First-principles data

Calculations on WOCl4* → WOCl3* + Cl* on O-precovered, Si-terminated tetragonal WSi2(112) (12.1 O/nm²) (simulation cell of 1.24 nm² in the surface plane) with r2SCAN+rVV10//rev-vdW-DF2 (remark: the same calculation in rev-vdW-DF2 missed its lab check on clean surfaces' barriers; the surface itself rearranges; it may split as it lands; the barrier may be far too high, as the path may not begin at the reactant's lowest pose; the layer rearranges into a higher form than its reference, and a lower one may exist; may include a further rebuilding of the surface; a lower path, on which other bonds change too, may exist) yield an intrinsic activation energy of the surface step, from the adsorbed reactant of 1.31 eV.
Calculations on the reaction Zr(CH2)(CH3)Cp2* → Zr(CH3)Cp2* + CH2* on Al-terminated D023-ZrAl3(110) with harmonic transition-state theory on RPBE//rev-vdW-DF2 (remark: the barrier may be too low, as DFT didn't follow the whole path) yield a log10 of the rate constant of the forward reaction in s⁻¹ at 200 °C of 4.8, a log10 of the rate constant of the forward reaction in s⁻¹ at 300 °C of 6.3, a log10 of the rate constant of the forward reaction in s⁻¹ at 400 °C of 7.3 and a log10 of the reverse rate constant in s⁻¹ at 300 °C, per site at unit coverages of 5.5.
Calculations on substitutionally Zr-doped Zn2SnO4 (P4122) (6.25% of Zn sites, 1.5×10²¹ cm⁻³) (ordered array of neutral impurities, 6 nearest-neighbor O, pure host's r2SCAN lattice, local symmetry 2, spin-orbit coupling neglected) with HSE06 on r2SCAN geometries (remark: not checked against measurements; another form is close in energy, and other methods may prefer it) yield a number of conduction-band electrons per donor of 2.
With r2SCAN+rVV10//rev-vdW-DF2, we obtain for Co(Me-amd)2 adsorbed on Si-terminated CoSi2(111) precovered with 2.0 Me-amd per nm² (1.49 nm² cell, Me-amd: N,N'-dimethylacetamidinate) (remark: the same calculation in rev-vdW-DF2 missed its lab check on clean surfaces; the layer rearranges into a higher form than its reference, and a lower one may exist; may be bound too weakly, as this method favours another spin) an adsorption energy E_ads (negative = bound) of -2.14 eV and a change in E_ads with respect to the pristine surface (positive = less strongly bound) of 2.07 eV.
With PBEsol on r2SCAN geometries, we obtain for Ir substituting for Ru (Ir_Ru) in RuTi intermetallic (space group Pm-3m, no. 221) (remark: not checked against measurements) an Ir impurity formation energy, referenced to bulk Ir and bulk Ru of -0.41 eV.
Calculations on a single Ga adatom on θ-TaN(0001) carrying a complete NH layer on the next N sites with RPBE (remark: the same calculation in r2SCAN+rVV10 missed its lab check on barriers; an idealized termination) yield a hopping barrier along the easiest diffusion direction of 0.106 eV.
With LDA, we obtain for polar Pca2₁ Hf0.5Zr0.5O2 containing Sr on 3.12% of cation sites together with compensating O-site vacancies on 1.56% of O sites ((111) film, +1% biaxial strain, one Zr16Hf15SrO63 SQS, lowest-barrier unconstrained switching path found, 32 f.u.) (remark: not checked against measurements) a ferroelectric switching barrier of 30.5 meV per formula unit.
Calculations on SiH2Cl2 adsorbed on bare RuO2(110) (coverage 0.85 per nm², intact) with r2SCAN+rVV10 (remark: the slab's magnetism is unchecked; the slab's magnetism is probably much exaggerated; at best metastable, as a reacted form is lower in r2SCAN+rVV10) yield a substrate deformation energy E_def,sub of 0.07 eV, an adsorbate preparation energy of 0.05 eV, an adsorbate-surface interaction energy E_int at the adsorbed geometry of -1.46 eV, an Ec^nl contribution to E_ads of -0.46 eV, a ΔZPE_ads of 0.03 eV and a maximum adsorbate vibrational wavenumber (harmonic approximation) of 2358 cm^-1.
With r2SCAN, we obtain for a vacancy of Zn next to interstitial H in zinc-blende ZnS (space group F-43m) (charge -1, C3v symmetry, local vibrational mode: the 2nd highest of 3, a bend or wag of H across its bond to S, 2-fold degenerate) a deuterium isotopic shift Δν in the harmonic approximation (D substituted for the defect H) of -148.4 cm^-1 and a H/D wavenumber ratio in the harmonic approximation on deuteration of the defect of 1.351.
With PBEsol + non-self-consistent spin-orbit coupling on rescaled r2SCAN geometries, we obtain for a free-standing 1.1 nm thick (111) film of osmium silicide OsSi (space group Pm-3m, no. 221) (thickness 13 atomic layers, two Si-terminated surfaces, T = 300 K, I ∥ [1-21]) (remark: not checked against measurements) a ballistic conductance per width G/W at -0.2 eV relative to the Fermi level of 8.93 G₀/nm, a ballistic conductance per width G/W at -0.1 eV relative to the Fermi level of 9.16 G₀/nm, a ballistic conductance per width G/W at +0.1 eV relative to the Fermi level of 6.36 G₀/nm and a ballistic conductance per width G/W at +0.2 eV relative to the Fermi level of 5.69 G₀/nm.
Calculations on the band of the antisymmetric C-H stretch of CH3 bonded to Si (3 modes per cell) at the reacting site after the step SiMe3* → SiMe2* + Me* (earlier: SiMe3(NMe2) dissociates at its bond to NMe2) on clean (0001) surface of ruthenium (lateral cell size 1.0 nm²) with r2SCAN+rVV10 (remark: such values missed their lab check in r2SCAN+rVV10; the product may have lower forms) yield a minimum harmonic wavenumber among the band's modes of 3079 cm^-1 and an ω_harm (highest mode of the band) of 3117 cm^-1.
With HSE06, we obtain for Y on Zr's site next to interstitial H in ZrSiO4 (space group I41/amd) (charge -1, spin 1/2, about C1 symmetry, nucleus: Zr with 8 O at 2.16 to 2.35 Å and 1 H at 2.55 Å, with the most spin) (remark: hardly checked against measurements for such a metal; this charge is never the stable one; much of the isotropic part may be the PAW potential's error; the isotropic part is numerically unsure by about 3 MHz; the orbital term is left out, and may be large; the isotropic part lacks core polarization) an a_iso(⁹¹Zr) of 160 MHz.